HSE06 on r²SCAN+rVV10 geometries predicts that vacancy-compensated Ge-doped ZnO in the layered hexagonal phase, kept flat, with 2.08% Ge and 2.08% vacancies per cation site (fully relaxed, single Zn₄₆GeO₄₈ SQS) (remark: not checked against measurements) has a highest filled level relative to the wurtzite phase's (aligned at the anions) of 0.00 eV and a lowest empty level relative to the wurtzite phase's (aligned at the anions) of 0.03 eV. HSE06 on r²SCAN+rVV10 geometries gives ZnS:Cd (4.17 cat%), layered hexagonal structure with the layers fixed flat (fully relaxed, single Zn₄₆Cd₂S₄₈ SQS) (remark: not checked against measurements) a highest filled level relative to the wurtzite phase's (aligned at the anions) of 0.07 eV and a lowest empty level relative to the wurtzite phase's (aligned at the anions) of -0.78 eV. HSE06 on r²SCAN+rVV10 geometries gives B1-phase Zn₀.₆₇Mg₀.₃₃O with Ce occupying 4.17% of the cation sites and 4.17% of the cation sites vacant for charge compensation (fully relaxed, single Zn₂₈Mg₁₆Ce₂O₄₈ SQS) (remark: not checked against measurements) a highest filled level relative to the wurtzite phase's (aligned at the anions) of 0.32 eV and a lowest empty level relative to the wurtzite phase's (aligned at the anions) of 0.35 eV. HSE06 on r²SCAN+rVV10 geometries gives rock salt AlN with Ga on 16.7% of the cation sites and Y on 16.7% of the cation sites (stress-free, one quasi-random Al32Ga8Y8N48 cell) (remark: not checked against measurements) a highest filled level relative to the wurtzite phase's (aligned at the anions) of 0.54 eV and a lowest empty level relative to the wurtzite phase's (aligned at the anions) of 0.13 eV.